Q: What does r²SCAN give for a substitutional Sb impurity (Sb_W) in tungsten [Im-3m, #229]?
A: The Bader charge on Sb is -0.36 e, the local magnetic moment on Sb is 0 μ_B and the d_min(Sb-W) is 2.80 Å.

Task: estimate the r²SCAN result for substitutional Sb on the Ti site in amorphous TiN (mean of the per-site values) (remark: a learned potential made the glass).
Answer: Bader charge of Sb 0.45 e, atomic volume of Sb from Bader analysis 21.0 Å³, magnetic moment of Sb 0 μ_B and distance between Sb and the closest atom 2.15 Å